According to MACE-MPA-0 (machine-learned potential), Ta3NbP4 (space group C2) has a heat of formation of -0.9 eV per atom.
At the PBE+D3(BJ) level, ordered In$_{0.5}$Ga$_{0.5}$Se (space group #156) shows a heat of formation of -0.5 eV per atom.
According to PET-OMat-S (machine-learned potential), NaPt$_2$Se$_3$ (space group #186) has a heat of formation of -0.6 eV per atom.
At the PET-OMat-S (machine-learned potential) level, Cs$_4$Au$_7$Sn$_2$ (space group #166) shows a heat of formation of -0.4 eV per atom.
At the PBEsol+D3 level, SnCN$_2$H$_5$IBr$_2$ (space group #6) shows a heat of formation of -0.7 eV per atom.
According to r2SCAN+rVV10, La$_2$Pd$_2$Cd (space group #127) (remark: doubtful: it includes the strain energy of another functional's geometry) has a heat of formation of -0.8 eV per atom.
At the PW91 level, SnGe$_2$SeTe$_2$ (space group #156) (remark: doubtful: it includes the strain energy of another functional's geometry) shows a heat of formation of -0.2 eV per atom.
At the MACE-MPA-0 (machine-learned potential) level, Ti$_4$TaNbMoAl$_9$ (space group #47) shows a heat of formation of -0.4 eV per atom.
At the DFT (PBE) level, Mn3Pd3Si2Ge (space group P-6) (remark: doubtful: it includes the strain energy of another functional's geometry) shows a heat of formation of -0.3 eV per atom.
According to BLYP, TiNbSiGe (space group #59) (remark: doubtful: it includes the strain energy of another functional's geometry) has a heat of formation of -0.2 eV per atom.
According to r2SCAN+rVV10, GeSb$_2$Se$_4$ (space group #160) (remark: doubtful: it includes the strain energy of another functional's geometry) has a heat of formation of -0.2 eV per atom.
According to DFT (LDA), La3BiAl4O12 (space group Im-3m) (remark: doubtful: it includes the strain energy of another functional's geometry) has a heat of formation of -3.3 eV per atom.
At the DFT (PBEsol) level, TiTaRu$_2$Al$_2$ (space group #25) shows a heat of formation of -0.4 eV per atom.
At the DFT (PBE) level, Li$_4$BaSe$_2$I$_2$ (space group #123) shows a heat of formation of -1.4 eV per atom.
According to rSCAN, Co4NiCu (space group Cm) (remark: doubtful: it includes the strain energy of another functional's geometry) has a heat of formation of 0.1 eV per atom.
At the MACE-MPA-0 (machine-learned potential) level, ordered HfGe$_{0.5}$Si$_{0.5}$O$_4$ (space group #44) shows a heat of formation of -2.9 eV per atom.
According to DFT (PBEsol), Y$_3$In$_2$AlGa$_2$N$_8$ (space group #8) has a heat of formation of -0.7 eV per atom.
According to PET-OMAD-S (machine-learned potential), ordered Mg$_{0.5}$Hg$_{0.5}$Te (space group #160) has a heat of formation of -0.5 eV per atom.
According to DFT (PBE), Ga$_2$AlAs$_2$Sb (space group #119) has a heat of formation of -0.3 eV per atom.
At the DFT (LDA) level, a freestanding sheet of CdPbO$_2$ (space group #99) (1 monolayer) (remark: doubtful: it includes the strain energy of another functional's geometry) shows a heat of formation of -1.0 eV per atom.
According to DFT (PBEsol), TiVO$_4$ (space group #11) has a heat of formation of -2.7 eV per atom.
According to optB88-vdW, Pb$_6$SeS$_5$ (space group #12) (remark: doubtful: it includes the strain energy of another functional's geometry) has a heat of formation of -0.7 eV per atom.
According to PET-OMAD-S (machine-learned potential), Hg4Te3Se (space group P-43m) has a heat of formation of -0.1 eV per atom.
According to RPBE, MoPtNi (space group #44) (remark: doubtful: it includes the strain energy of another functional's geometry) has a heat of formation of -0.2 eV per atom.